Calculated properties

| Crystal | Symmetry | Method | Result |
|---|---|---|---|
| SrAlSn2 | P21/m | r2SCAN meta-GGA | states at the Fermi level per eV per atom of its element (Sr 4d) 0.12; states at the Fermi level per eV per atom of its element (Al 3p) 0.19; states at the Fermi level per eV per atom of its element (Sn 5s) 0.038; states at the Fermi level per eV per atom of its element (Sn 5p) 0.19 |
| Sn2PdRh | Pmc2_1 | r2SCAN meta-GGA | states at the Fermi level per eV per atom of its element (Rh 4d) 0.36; states at the Fermi level per eV per atom of its element (Pd 4d) 0.14; states at the Fermi level per eV per atom of its element (Sn 5s) 0.050; states at the Fermi level per eV per atom of its element (Sn 5p) 0.29 |
| Rh3Sc4 | R-3m | r2SCAN meta-GGA | states at the Fermi level per eV per atom of its element (Sc 3d) 0.68; states at the Fermi level per eV per atom of its element (Rh 4d) 0.12 |
| Ca2LaNi | Cmcm | r2SCAN meta-GGA | states at the Fermi level per eV per atom of its element (Ca 3d) 0.54; states at the Fermi level per eV per atom of its element (La 5d) 1.60; states at the Fermi level per eV per atom of its element (La 4f) 0.086; states at the Fermi level per eV per atom of its element (Ni 3d) 0.24 |
| PtLaCaSr2 | P4/mmm | r2SCAN meta-GGA | states at the Fermi level per eV per atom of its element (Sr 4d) 0.45; states at the Fermi level per eV per atom of its element (Ca 3d) 0.53; states at the Fermi level per eV per atom of its element (La 5d) 1.27; states at the Fermi level per eV per atom of its element (La 4f) 0.086; states at the Fermi level per eV per atom of its element (Pt 5d) 0.066 |
| Al2Au3Ca2 | Cmcm | r2SCAN meta-GGA | states at the Fermi level per eV per atom of its element (Ca 3d) 0.36; states at the Fermi level per eV per atom of its element (Au 5d) 0.054; states at the Fermi level per eV per atom of its element (Al 3p) 0.38 |
| Mn3Nb2Zr | P4/mmm | r2SCAN meta-GGA | states at the Fermi level per eV per atom of its element (Zr 4d) 0.84; states at the Fermi level per eV per atom of its element (Nb 4d) 0.68; states at the Fermi level per eV per atom of its element (Mn 3d) 0.68 |
| IrSr2 | C2/m | r2SCAN meta-GGA | states at the Fermi level per eV per atom of its element (Sr 4d) 0.34; states at the Fermi level per eV per atom of its element (Ir 5d) 0.49 |
| SrAuAl3 | I4mm | r2SCAN meta-GGA | states at the Fermi level per eV per atom of its element (Sr 4d) 0.40; states at the Fermi level per eV per atom of its element (Au 5d) 0.073; states at the Fermi level per eV per atom of its element (Al 3p) 0.32 |
| ZnCuCoZr2 | P2_1/m | r2SCAN meta-GGA | states at the Fermi level per eV per atom of its element (Zr 4d) 0.99; states at the Fermi level per eV per atom of its element (Co 3d) 0.58; states at the Fermi level per eV per atom of its element (Cu 3d) 0.12; states at the Fermi level per eV per atom of its element (Zn 3d) 0.016 |
| Al2PdIr | P4/mmm | r2SCAN meta-GGA | states at the Fermi level per eV per atom of its element (Ir 5d) 0.41; states at the Fermi level per eV per atom of its element (Pd 4d) 0.20; states at the Fermi level per eV per atom of its element (Al 3p) 0.21 |
| Ba3Au3Sn | C2/m | r2SCAN meta-GGA | states at the Fermi level per eV per atom of its element (Ba 5d) 0.62; states at the Fermi level per eV per atom of its element (Au 5d) 0.047; states at the Fermi level per eV per atom of its element (Sn 5s) 0.032; states at the Fermi level per eV per atom of its element (Sn 5p) 0.66 |
| Pd2PtAg | R-3m | r2SCAN meta-GGA | states at the Fermi level per eV per atom of its element (Pd 4d) 1.09; states at the Fermi level per eV per atom of its element (Pt 5d) 1.39; states at the Fermi level per eV per atom of its element (Ag 4d) 0.079 |
| Zn3Au5Ca4 | Pm | r2SCAN meta-GGA | states at the Fermi level per eV per atom of its element (Ca 3d) 0.46; states at the Fermi level per eV per atom of its element (Au 5d) 0.052; states at the Fermi level per eV per atom of its element (Zn 3d) 0.005 |
| Ni7Pr2 | R-3m | r2SCAN meta-GGA | states at the Fermi level per eV per atom of its element (Pr 5d) 0.36; states at the Fermi level per eV per atom of its element (Ni 3d) 0.73 |
| Ru9W2V | P4/mmm | r2SCAN meta-GGA | states at the Fermi level per eV per atom of its element (V 3d) 0.82; states at the Fermi level per eV per atom of its element (W 5d) 0.44; states at the Fermi level per eV per atom of its element (Ru 4d) 0.88 |